Simulation summary

Task: estimate the DFT (LDA) result for Sr₂HfSnO₆ (C2/m).
Answer: volume per atom 13.0 Å³ per atom